First-principles data

formula; system; functional; remark; IAO partial charge on Ge in the ground state [e]
pseudomorphic Si0.5Ge0.5 layer on the Si(001) substrate; "Ge atom (bonded to 3 Si at 2.40 to 2.49 Å; 2.1 Å from the defect's centre; 7.8 Å into the Si0.5Ge0.5 from the other interface) at a Si vacancy (charge -1; spin moment 1 μB; 7.7 Å into the Si0.5Ge0.5 from the interface) in a stack"; hybrid DFT (HSE06); one small model of the interface; -0.21